DFT (PBEsol) run on barium metatantalate (space group P-31m) finished: low-frequency dielectric constant = 16.4; vs lab value: BaTa2O6 (phase not stated): static permittivity 22 (film)
DFT (PBEsol) run on In2Al3As3P2 (space group R3m) (remark: doubtful) finished: low-frequency dielectric constant = 12.6
DFT (PBEsol) run on NaSrRhF6 (space group P312) finished: low-frequency dielectric constant = 7.0
DFT (PBEsol) run on CaYLiS3 (space group C2/m) finished: low-frequency dielectric constant = 16.9